Simulation summary

HSE06 on r2SCAN+rVV10 geometries gives Sc-doped layered hexagonal AlN (50% of cation sites, layers held flat) (epitaxially strained to the (0001) plane of the wurtzite phase at -3% biaxial strain, single Al24Sc24N48 SQS) (remark: not checked against measurements) an energy above the wurtzite film of 250.6 meV per formula unit. DFT-LDA predicts that layered hexagonal (held flat) ZnO with Mg on 16.7% of the cation sites (clamped to the wurtzite phase's (0001) plane at +3% biaxial strain, one quasi-random Zn40Mg8O48 cell) (remark: not checked against measurements) has an energy above the wurtzite film of 94.7 meV per formula unit. r2SCAN+rVV10 gives Gd-doped layered hexagonal AlN (8.33% of cation sites, layers held flat) (epitaxially strained to the (0001) plane of the wurtzite phase at +3% biaxial strain, single Al44Gd4N48 SQS) (remark: not checked against measurements) an energy above the wurtzite film of 225.9 meV per formula unit. DFT-LDA gives GaN, layered hexagonal structure, planar layers (constrained) (coherent with the wurtzite (0001) plane under -1% biaxial strain) (remark: not checked against measurements) an energy above the wurtzite film of 645.7 meV per formula unit. HSE06 on r2SCAN+rVV10 geometries predicts that Sc-doped layered hexagonal AlN (25% of cation sites, layers held flat) (epitaxially strained to the (0001) plane of the wurtzite phase at +1% biaxial strain, single Al36Sc12N48 SQS) (remark: not checked against measurements) has an energy above the wurtzite film of 214.2 meV per formula unit.